NiNbTi (I4mm) by r2SCAN meta-GGA -> density of states within about 0.2 eV of the Fermi level 0.721 states/eV per atom, mean Fermi velocity 3.296 10⁵ m/s, Drude plasma energy (mean over directions) 4.022 eV, Drude plasma energy (in the basal plane) 4.076 eV, Drude plasma energy (along c) 3.911 eV, resistivity times mean free path, ρλ (mean over directions) 12.51 10⁻¹⁶ Ω m²